First-principles data

With DD-PBE0 on HSE06 geometries, we obtain for Pd_Zn in zincite (ZnO) (charge 0, spin 1, about Cs symmetry, nucleus: Zn with 4 O at 1.97 to 1.98 Å, 3.2 Å from the atom with the most spin) (remark: the isotropic part lacks core polarization) an a_iso(⁶⁷Zn) of -2.14 MHz and an axial hyperfine parameter b(⁶⁷Zn) (where A∥ = a + 2b) of -0.19 MHz.